Simulation summary

Calculations on a neutral Sn monovacancy (VSn) in SnGeSi<sub>6</sub> (R3m, rhombohedral) (32-atom cell) with DFT-r2SCAN yield a mean outward shift of the defect site's first shell of neighbours of -0.238 Å and a largest shift of a host atom of 0.311 Å.